Computed values

ωB97X-D3(BJ) predicts that the transition state of the gas-phase protolysis Rh(acac)(cod) + (CH3)2NNH2 → Rh(CH3N(CH3)NH)(cod) + Hacac (singlet path; Hacac: acetylacetone (enol), acac: acetylacetonate, cod: 1,5-cyclooctadiene) has a H-O distance (forming bond) of 0.98 Å and a H-O Mayer bond order (forming bond) of 0.88.

optB88-vdW//rev-vdW-DF2 gives the reaction cyclo[C(CH3)CH(SiI2)CHCHCH]* → (MeCp)* + SiI2* on Sc/Si-terminated ScSi(010) (axes c < a < b) (remark: the same calculation in rev-vdW-DF2 missed its lab check; a reactant or product has no intact minimum) an activation barrier from the adsorbed reactant of 0.37 eV.

rev-vdW-DF2 gives the band of the symmetric N-H stretch of weakly hydrogen-bonded NH2 bonded to Si (5 modes per cell) at the reacting site before the step N-MoF5* + N2H4 → N-MoF4(NHNH2)* + HF (earlier: MoF6 binds at N-H and loses F as HF; one surface proton had also moved) on (0001) surface of β-Si₃N₄ bearing 6.0 NH₂ and 6.0 NH per square nanometer (1.5 nm² cell) (remark: such values missed their lab check in r2SCAN+rVV10) a harmonic wavenumber (intensity-weighted mean) of 3410 cm-1.

PBEsol ΔSCF on HSE06 geometries gives an O atom (bonded to 1 H at 1.00 Å, 1 Ga at 1.88 Å and 1 In at 2.12 Å; bonded to the added H; 2.5 Å into the amorphous InGa3Zn2O8 from the interface) at a Ga vacancy with added 2 H (charge -1; 2.9 Å into the amorphous InGa3Zn2O8 from the interface) in a stack of a-HfO₂/a-InGa₃Zn₂O₈ stack (remark: atoms' shifts narrowly missed their lab check; one small model of the interface; includes a wider rearrangement of the stack) a core-level O 1s binding-energy shift (relative to the same atom without the defect) of 1.18 eV, an initial-state part of the O 1s shift (relative to the same atom without the defect) of 0.68 eV and a final-state (screening) part of the O 1s shift (relative to the same atom without the defect) of 0.50 eV.

r2SCAN on r2SCAN+rVV10 geometries gives an F atom (bonded to C; one of 6 alike) of intact adsorbed hexafluoroacetylacetone (enol) on pristine Al(111) (coverage 0.91 per nm²) (remark: the hole is probably overscreened in this small cell) a Bader charge of F (with the core hole, counting its charge) of 0.04 e and an adsorbate's gain of Bader electrons with the core hole (which overstates the charge transfer) of 0.40.

binary-encounter-Bethe (BEB) theory on G0W0 levels//ωB97X-D3(BJ) predicts that gaseous GeCl2(NCMe) (name: (acetonitrile)dichlorogermanium) (remark: not checked against measurements) has a total electron-impact ionization cross section at 10 eV of 0.135 Å², a total electron-impact ionization cross section at 12 eV of 1.05 Å², a total electron-impact ionization cross section at 15 eV of 3.46 Å², a total electron-impact ionization cross section at 20 eV of 7.52 Å², a total electron-impact ionization cross section at 30 eV of 13.0 Å² and a total electron-impact ionization cross section at 50 eV of 17.1 Å².

rev-vdW-DF2 predicts that an ordered monolayer of the aminosilane C8H21NSi (O-H* + R-SiMe2(NMe2) → O-SiMe2R* + HNMe2, R = butyl) on hydroxylated wurtzite ZnO(0001), with 5.6 bridging OH per nm² (remark: this kind of calculation missed its lab check; the polar slab has an unscreened field) has a packing density with the lowest energy per molecule (out of 2.22 and 2.77) of 2.77 molecules/nm².

r2SCAN+rVV10 gives a loss peak (mostly the umbrella of CH3 bonded to N) in the infrared difference spectrum (after less before, reacting groups only, field normal to the surface, 20 cm-1 line width) of the step NMe2* → NMe* + CH3* (earlier: NMe2 is adsorbed alone) on bare Ru(0001) surface (1.0 nm² cell) (remark: not checked against measurements; the product may have lower forms) an infrared intensity lost (per cell, as that of one line of the same height) of 3.1 km/mol.

GGA-PBEsol gives zinc-doped wurtzite BeO (16.7% of cation sites) (stress-free, one quasi-random Be40Zn8O48 cell, uniform polarization reversal through the layered hexagonal structure) (remark: not checked against measurements) a switching barrier of 266.7 meV per formula unit and an energy of the reversed state relative to the start, with the dopants left in place of 0.3 meV per formula unit.

r2SCAN meta-GGA predicts that diffusion of the Hf_{Al}-V_{Al} complex in theta-Al₂O₃ [C2/m] (path: the lowest for long-range travel along one line, charge -2) (remark: a rival form or path lies close; not checked against measurements) has a migration barrier at a hydrostatic volume change of -1.5% of 2.542 eV, a migration barrier at a hydrostatic volume change of +1.5% of 2.543 eV, a migration barrier at -2% biaxial strain in the (001) plane of 2.392 eV, a migration barrier at +2% biaxial strain in the (001) plane of 2.610 eV, a migration barrier at -1% strain under uniaxial stress along [100] of 2.539 eV and a migration barrier at +1% strain under uniaxial stress along [100] of 2.550 eV.

HSE06 ΔSCF on r2SCAN+rVV10 geometries gives a C atom (bonded to 3 H and C; one of 2 alike) of intact adsorbed HNEt2 on a-HfO₂ functionalized with OH at 6.7 groups/nm² (coverage 0.84 per nm²) (remark: its lab check passed, but had no case like this; one small patch, and a learned potential made the glass) a core-level C 1s binding energy (from the vacuum level of the adsorbate-free surface, calibrated to one measured line) of 289.69 eV.

ωB97M-V/SMD//B3LYP-D4 gives Ge–Ge bond scission in GeH(GeH₃)₂-GeH₃ (Ge cluster model) by aqueous OH⁻ in the presence of N(CH₃)₄⁺ (3 further explicit waters, etchant at 1 mol/L, its parts already together, direct path with no adduct) (remark: this method missed its lab check; ωB97M-V's barriers for Ge and SiGe are far above those from measured etch rates) a Gibbs energy barrier at 25 °C (largest rise from the reactants or any minimum reached first) of 103.8 kJ/mol and a log10 of the Eyring rate per bond in s⁻¹ (25 °C, 1 mol/L of preassociated etchant) of -5.4.